{"compound": "orthorhombic BeGaAlO4", "space_group": "Pnma", "method": "a fit to the RPA's screening (on r2SCAN's bands)", "screening parameter μ [Å⁻¹]": 1.49}